DFT results

F/H-terminated AlN(10-10) (one F per surface Al, one H per surface N), etch step *Al + *NH2 + HBr(g) → *Al-Br + NH3(g) (HBr turning NH2 into NH3; once the site has reacted with 1 HBr), 0.93 nm² cell by r²SCAN+rVV10 (remark: not checked against measurements; the reference surface relaxed to a lower form) -> E_ads of the reactant (negative if bound) -0.43 eV
diamond cubic Si [Fd-3m], In on Si's site next to interstitial Ni, net spin 1 μB at charge 0 and 0 μB at charge -1, in a metastable form at charge -1 by HISS (remark: such barriers missed their lab check, and real ones can be far lower) -> classical activation energy for electron capture at charge 0, from the CC diagram 0.17 eV, Eb (Marcus), electron capture, q = 0 0.16 eV, nonradiative hole capture barrier in the Marcus approximation, charge state -1 before capture 1.95 eV
N vacancy near the interface of SiO2 on Si3N4 (model 2), 4.9 Å into the amorphous Si3N4 from interface 2, at a site bonded to 3 Si by HSE06 hybrid DFT (remark: one site in one model; the carrier is trapped on other atoms nearby; its rebonding leaves an atom further out short of a bond; not converged with the cell's size; this method missed its lab check) -> Hubbard U of the defect level, U_eff, with q = +1 as the middle charge state 1.76 eV
pristine Ti(0001), surface Ti atom (bonded to H and 9 Ti, and to C of the adsorbate; 0.1 Å above the adsorbate-free surface's top heavy atom) beside reacted SiMe3(NMe2) (split into C5H14NSi (on Ti) and H (on Ti)), coverage 0.84 per nm² by r²SCAN on r²SCAN+rVV10 geometries (remark: other products may be lower) -> ground-state q_Bader(Ti) 0.48 e, Bader atomic charge q(Ti) in the core-hole final state, hole charge counted -0.29 e
Pt_i in amorphous Cu50Zr50, relaxed from the largest voids, mean over sites by r2SCAN meta-GGA (remark: a learned potential made the glass) -> electrons lost by Pt at its resting site (Bader analysis) -1.98 e, Bader atomic volume of Pt in the relaxed resting position 24.8 Å3, local magnetic moment of Pt in the relaxed position 0 μ_B, separation of the platinum atom from its closest neighbor in the relaxed state 2.56 angstrom
amorphous oxide of Ga and Zn in the atomic ratio 2:1, Zn atom (bonded to 4 O at 1.89 to 2.03 Å), defect-free, quenched sample 5 by r2SCAN meta-GGA (remark: such values missed their lab check; a learned potential made the glass) -> zinc-67 quadrupolar coupling C_Q -22.8 MHz, electric-field-gradient (EFG) asymmetry η 0.29
Bi-substituted ZnO (P63mc, Zn-site dopant fraction 2.78%, dopant concentration 1.2×10²¹ cm⁻³), periodic array of neutral dopants, at the undoped r2SCAN lattice, no spin-orbit coupling by LAK on r²SCAN geometries (remark: not checked against measurements) -> Fermi-surface band velocity as a fraction of the undoped band's, corrected for folding by the dopant superlattice 0.91, fraction of spectral weight remaining in the unfolded band at the Fermi surface (FS) 83 %, fraction of the band's weight on bismuth at the Fermi surface 4.1 %, contribution of the replaced host atom to the band at the Fermi surface before doping 1.2 %
amorphous oxide of Ga and Zn in the atomic ratio 5:1, O atom (bonded to 3 Ga; 2.82 Å from the defect) at an O vacancy holding one H (charge +1; as H on metal; the missing O was bonded to 3 Ga; nearest metals Ga at 1.7 Å, Ga at 1.8 Å, Ga at 2.6 Å, Ga at 3.3 Å and Ga at 3.4 Å) by r2SCAN meta-GGA (remark: such values missed their lab check; a learned potential made the glass; includes a lasting rearrangement of the glass) -> nuclear quadrupole coupling constant C_Q of ¹⁷O 6.42 MHz, electric-field-gradient (EFG) asymmetry η 0.06
c-In2O3, V_In-N_O complex, on the In site with 6 O neighbours at a mean 2.19 Å, net spin 0 μB at charge +2 and 1 μB at charge +1 by DD-r²SCAN (remark: it has rearranged away from the named sites; one charge is never the lowest (negative U)) -> ΔQ (+2/+1) 3.03 amu^½ Å, largest atom displacement on changing charge state, +2/+1 0.25 angstrom
gas-phase reaction between SiBr4 and GeH3 yielding SiBr3 and GeH3Br by abstraction by ωB97X-D3(BJ) -> d(Si-Br) for the reacting bond of reactant 1 2.18 angstrom, first-reactant Mayer bond order for the Si–Br bond that undergoes reaction 1.26, Hirshfeld partial charge on the Si atom of the first reactant 0.25 e
a-SiO2 capped with 2.1 trimethylsiloxy and 2.1 OH groups per nm², surface Si atom (bonded to O and 2 C, and to C of the adsorbate; 1.8 Å below the adsorbate-free surface's top heavy atom) beside reacted CO (turned into C2H3O (with CH3 from the slab, on Si)), coverage 0.69 per nm² by r²SCAN ΔSCF on r²SCAN+rVV10 geometries (remark: its lab check passed, but had no case like this; one small patch, and a learned potential made the glass; the surface is metastable, as it has a lower form; other products may be lower) -> Si 2p3/2 core-level binding energy (CLBE, from the surface's pre-adsorption vacuum level, aligned to one measured peak) 105.83 eV, Si 2p3/2 core-level shift with respect to the substrate line -2.55 eV, Si 2p3/2 BE shift from the substrate line (initial-state part only) -2.11 eV, final-state contribution to the Si 2p3/2 core-level shift relative to the substrate peak -0.44 eV
polar Pca2₁ phase of Hf0.5Zr0.5O2 with 3.12 cat.% Sr and compensating vacancies on 1.56% of O sites, clamped to the polar phase's (111) plane at -2% biaxial strain, in its own lowest orientation, one quasi-random Zr16Hf15SrO63 cell by r²SCAN+rVV10 (remark: not checked against measurements) -> shortest axis of the pseudocubic unit cell 5.012 angstrom, intermediate pseudocubic lattice parameter 5.053 angstrom, pseudocubic long-axis length 5.215 angstrom
α-PbO2-type TiO2 supercell of 12 formula units with 4 Ti replaced by Mg and another 8 by Sb, lowest arrangement found, stress-free, space group P-1 by HSE06 on r²SCAN+rVV10 geometries (remark: not checked against measurements; the α-PbO2-type cell's phonons weren't tested) -> calculated bandgap 2.98 eV
TiSi2 [Fddd, no. 70], Y diffusion by exchange with a vacancy, on Ti's site, paired with a vacancy of Ti, axes a < b < c, rich limits set by the pure elements or spontaneous vacancies, ignoring other compounds by optB86b-vdW on r²SCAN geometries (remark: the same calculation in r2SCAN missed its lab check; an upper bound; diffusion in real samples may be far faster) -> Ti-rich activation energy for diffusion via equilibrium vacancies 7.39 eV, Si-rich activation energy for diffusion via equilibrium vacancies 5.74 eV
amorphous oxide of Ga and Zn in the atomic ratio 1:1, O atom (bonded to 2 Ga and 1 Zn; 3.23 Å from the defect) at interstitial H (charge +1; as a hydroxyl; nearest metals Ga at 2.4 Å, Zn at 2.6 Å, Ga at 2.7 Å, Zn at 2.9 Å and Ga at 3.1 Å) by r2SCAN meta-GGA (remark: not checked against measurements; a learned potential made the glass; without the cell's charged background, about 0.2 eV higher per unit of positive charge; with the core hole its sign may differ) -> O 1s XPS binding energy shift (initial-state approximation) referenced to the mean of all O sites in the defect-free film 0.15 eV, initial-state chemical shift of the O 1s XPS binding energy from the same atom's defect-free value 0.03 eV
CuAl2 [I4/mcm, no. 140], Re diffusion by exchange with a vacancy, on Al's site, paired with a vacancy of Al by r2SCAN meta-GGA -> Bader charge on Re at the saddle point -2.10 e, magnetic moment of Re at the transition state 0 μ_B, defect relaxation volume in the saddle-point configuration -9.9 Å3, closest Re-Cu contact in the saddle-point configuration 2.51 angstrom, closest Re-Al contact in the saddle-point configuration 2.70 angstrom